When Hg2Cd2ZnSe5 in I-4m2 is calculated with r²SCAN+rVV10, the G-modulus is 15 GPa and the E is 42 GPa.

When Ag2S3Si in P2_1/c, no. 14 is calculated with r²SCAN, of the electrons alone, at long wavelengths, the optical refractive index is 2.410 and the refractive index anisotropy (Δn) is 0.063.

When CuF6V in P-1, no. 2 is calculated with r²SCAN+U, the mass density is 3.89 g/cm³ and the ΔE vs. competing phases is -23 meV per atom.

When AlCuHg2S4(100) surface in I-42m, no. 121 is calculated with r²SCAN, the surface formation energy is 0.43 J m-2.

When CdNi in Fd-3m, no. 227 is calculated with r²SCAN, the maximum local moment m_max is 0.64 μB, the magnetization is 0.18 T, the unsigned degree of spin polarisation at E_F is 23 % and the lowest energy among non-FM spin configurations, referenced to FM is 14 meV per magnetic atom.

When Br4Li2Mg in Cmmm, no. 65 is calculated with r²SCAN+rVV10, the mass density is 3.69 g/cm³, the ΔE vs. competing phases is -1 meV per atom and the crystal binding energy relative to isolated atoms is 3.30 eV atom⁻¹.

We ran r²SCAN on Ti6Al2N in I4/mmm and found that its G-modulus is 51 GPa and its E is 138 GPa.

We ran PBEsol+DMFT at 600 K on nickel germanate in Fd-3m, no. 227 and found that its fraction of states at the poorer edge of the gap from a single magnetic species in dynamical mean-field theory is 0.00 %.

We ran HSE06 on LiGeBO4 in I-4 and found that its computed bandgap energy is 6.79 eV.

When L12 InSc3(110) surface is calculated with r²SCAN, the work function φ is 3.70 eV.

When Ag3AsSe4 in Pmn2_1, no. 31 is calculated with DD-r²SCANH with spin-orbit coupling, the computed bandgap energy is 0.83 eV.

We ran r²SCANh on Sr2FeH6 in Fm-3m and found that its formation enthalpy is -0.58 eV atom⁻¹.

When SrFeSbO5 in C2/c is calculated with r²SCAN+U, the total magnetic moment per atom is 0.00 μB per atom.

When YAP (yttrium orthoaluminate) is calculated with r²SCAN, the G-modulus is 125 GPa and the E is 314 GPa.

We ran r²SCAN on the (10-11) surface of Li3TmNi8 in R3m (no spin) and found that its surface formation energy is 1.82 J m-2.

When ordered Hf0.5Zr0.5N in R-3m, no. 166 is calculated with r²SCAN, the mass density is 10.44 g/cm³, the ΔE vs. competing phases is 50 meV per atom, the crystal binding energy relative to isolated atoms is 7.33 eV atom⁻¹ and the density of states at the Fermi level is 0.31 per eV per atom.